Calculated properties

orthorhombic Ru1 Sb2 Y5 (Pnma) by r²SCAN+rVV10 → Y 4d PDOS at E_F (states/eV/Y atom) 0.86, Ru 4d PDOS at E_F (states/eV/Ru atom) 0.28, Sb 5s PDOS at E_F (states/eV/Sb atom) 0.012, Sb 5p PDOS at E_F (states/eV/Sb atom) 0.13
cubic Al1 Co1 Cu1 Nb1 (F-43m) by r2SCAN → Nb 4d PDOS at E_F (states/eV/Nb atom) 0.12, Co 3d PDOS at E_F (states/eV/Co atom) 0.21, Cu 3d PDOS at E_F (states/eV/Cu atom) 0.033, Al 3p PDOS at E_F (states/eV/Al atom) 0.040
monoclinic B4 Mn3 W1 (Pm) by r2SCAN → W 5d PDOS at E_F (states/eV/W atom) 0.33, Mn 3d PDOS at E_F (states/eV/Mn atom) 0.40, B 2p PDOS at E_F (states/eV/B atom) 0.067
Ni7InAs2 (I4/mmm) by r2SCAN → Ni 3d PDOS at E_F (states/eV/Ni atom) 0.56, In 5s PDOS at E_F (states/eV/In atom) 0.062, In 5p PDOS at E_F (states/eV/In atom) 0.14, As 4s PDOS at E_F (states/eV/As atom) 0.027, As 4p PDOS at E_F (states/eV/As atom) 0.36
monoclinic Ir2 Sr3 Zn4 (C2/m) by r2SCAN → Sr 4d PDOS at E_F (states/eV/Sr atom) 0.43, Ir 5d PDOS at E_F (states/eV/Ir atom) 0.45, Zn 3d PDOS at E_F (states/eV/Zn atom) 0.010
tetragonal Ca1 Ir4 Sn6 (I-42m) by r2SCAN → Ca 3d PDOS at E_F (states/eV/Ca atom) 0.10, Ir 5d PDOS at E_F (states/eV/Ir atom) 0.18, Sn 5s PDOS at E_F (states/eV/Sn atom) 0.020, Sn 5p PDOS at E_F (states/eV/Sn atom) 0.17
La2CuZn3 (Pmm2) by r2SCAN → La 5d PDOS at E_F (states/eV/La atom) 1.22, La 4f PDOS at E_F (states/eV/La atom) 0.14, Cu 3d PDOS at E_F (states/eV/Cu atom) 0.069, Zn 3d PDOS at E_F (states/eV/Zn atom) 0.010
tetragonal Ag4 Ca5 Cu1 (P4/mmm) by r2SCAN → Ca 3d PDOS at E_F (states/eV/Ca atom) 0.86, Cu 3d PDOS at E_F (states/eV/Cu atom) 0.060, Ag 4d PDOS at E_F (states/eV/Ag atom) 0.031
orthorhombic Au1 Ge3 Te4 (Amm2) by r²SCAN+rVV10 → Au 5d PDOS at E_F (states/eV/Au atom) 0.22, Ge 4s PDOS at E_F (states/eV/Ge atom) 0.10, Ge 4p PDOS at E_F (states/eV/Ge atom) 0.13, Te 5s PDOS at E_F (states/eV/Te atom) 0.017, Te 5p PDOS at E_F (states/eV/Te atom) 0.36
hexagonal Au1 In1 La1 (P-62m) by r2SCAN → La 5d PDOS at E_F (states/eV/La atom) 0.62, La 4f PDOS at E_F (states/eV/La atom) 0.063, Au 5d PDOS at E_F (states/eV/Au atom) 0.051, In 5s PDOS at E_F (states/eV/In atom) 0.023, In 5p PDOS at E_F (states/eV/In atom) 0.35
cubic Ag1 Rh5 Se8 (F-43m) by r2SCAN → Ag 4d PDOS at E_F (states/eV/Ag atom) 0.085, Rh 4d PDOS at E_F (states/eV/Rh atom) 0.52, Se 4p PDOS at E_F (states/eV/Se atom) 0.36
monoclinic Pt1 Rh2 Ta2 (C2/m) by r2SCAN → Ta 5d PDOS at E_F (states/eV/Ta atom) 0.82, Rh 4d PDOS at E_F (states/eV/Rh atom) 0.45, Pt 5d PDOS at E_F (states/eV/Pt atom) 0.32
orthorhombic Ge1 Hg1 S1 (Pmmn) by r²SCAN+rVV10 → Hg 5d PDOS at E_F (states/eV/Hg atom) 0.00, Ge 4s PDOS at E_F (states/eV/Ge atom) 0.018, Ge 4p PDOS at E_F (states/eV/Ge atom) 0.016, S 3p PDOS at E_F (states/eV/S atom) 0.043
tetragonal Ag4 Al1 Ba2 Zn3 (P-4m2) by r2SCAN → Ba 5d PDOS at E_F (states/eV/Ba atom) 0.70, Ag 4d PDOS at E_F (states/eV/Ag atom) 0.035, Zn 3d PDOS at E_F (states/eV/Zn atom) 0.005, Al 3p PDOS at E_F (states/eV/Al atom) 0.91
cubic Cu6 O8 Sc1 (Fm-3m) by r2SCAN → Cu 3d PDOS at E_F (states/eV/Cu atom) 0.11, Sc 3d PDOS at E_F (states/eV/Sc atom) 0.009, O 2p PDOS at E_F (states/eV/O atom) 0.093
hexagonal Cu3 Zn1 Zr2 (P63/mmc) by r2SCAN → Zr 4d PDOS at E_F (states/eV/Zr atom) 1.54, Cu 3d PDOS at E_F (states/eV/Cu atom) 0.17, Zn 3d PDOS at E_F (states/eV/Zn atom) 0.020
CaAgGe2 (P21/m) by r2SCAN → Ca 3d PDOS at E_F (states/eV/Ca atom) 0.19, Ag 4d PDOS at E_F (states/eV/Ag atom) 0.063, Ge 4s PDOS at E_F (states/eV/Ge atom) 0.036, Ge 4p PDOS at E_F (states/eV/Ge atom) 0.28
tetragonal Ag5 Sr2 Zn2 (P4/mmm) by r2SCAN → Sr 4d PDOS at E_F (states/eV/Sr atom) 0.60, Ag 4d PDOS at E_F (states/eV/Ag atom) 0.031, Zn 3d PDOS at E_F (states/eV/Zn atom) 0.006
triclinic Ag13 Sb2 (P-1) by r2SCAN → Ag 4d PDOS at E_F (states/eV/Ag atom) 0.039, Sb 5s PDOS at E_F (states/eV/Sb atom) 0.088, Sb 5p PDOS at E_F (states/eV/Sb atom) 0.46
tetragonal Mg1 Rh3 Sc2 (P4/mmm) by r2SCAN → Sc 3d PDOS at E_F (states/eV/Sc atom) 0.28, Rh 4d PDOS at E_F (states/eV/Rh atom) 0.20
Nb6CrRh (I4/mmm) by r2SCAN → Nb 4d PDOS at E_F (states/eV/Nb atom) 0.55, Cr 3d PDOS at E_F (states/eV/Cr atom) 0.95, Rh 4d PDOS at E_F (states/eV/Rh atom) 0.51
monoclinic S1 Y4 Zn2 (C2/m) by r2SCAN → Y 4d PDOS at E_F (states/eV/Y atom) 0.64, Zn 3d PDOS at E_F (states/eV/Zn atom) 0.008, S 3p PDOS at E_F (states/eV/S atom) 0.036
monoclinic Ge6 La2 Mg1 (C2/m) by r2SCAN → La 5d PDOS at E_F (states/eV/La atom) 0.31, La 4f PDOS at E_F (states/eV/La atom) 0.061, Ge 4s PDOS at E_F (states/eV/Ge atom) 0.023, Ge 4p PDOS at E_F (states/eV/Ge atom) 0.12
monoclinic Ag2 As1 Ni2 O6 (C2/m) by r²SCAN+U → Ag 4d PDOS at E_F (states/eV/Ag atom) 0.15, Ni 3d PDOS at E_F (states/eV/Ni atom) 0.32, As 4s PDOS at E_F (states/eV/As atom) 0.001, As 4p PDOS at E_F (states/eV/As atom) 0.004, O 2p PDOS at E_F (states/eV/O atom) 0.36